Simulation summary

crystal, symmetry, theory, "ΔE_valley (VBM, r2SCAN) [meV]"
monoclinic RhGe3P3, Cm, r²SCAN with spin-orbit coupling, 10
cubic perovskite RbPbCl3, Pm-3m, r²SCAN with spin-orbit coupling, 0.000
LiZrPdTl, F-43m, r²SCAN with spin-orbit coupling, 12